Calculated properties

Formula, System, Theory, Remark, log10(k/s⁻¹) at 400 °C, log10(k/s⁻¹) at 600 °C, log10(k/s⁻¹) at 800 °C, log10(k/s⁻¹) at 1000 °C
otherwise H-covered Si(001)-2×1 with its in-plane lattice constant strained by +3.0%, "reaction Cl* + H* → HCl(g) (recombinative desorption; both atoms leave one Si atom) with both atoms from the first of two neighbouring top atoms that aren't dimerised (SiH-Cl and SiH-H), 2.51 nm² cell", transition-state theory on ωB97M-V//r2SCAN+rVV10, r2SCAN+rVV10 missed its lab check on barriers, -8.1, -3.0, 0.2, 2.3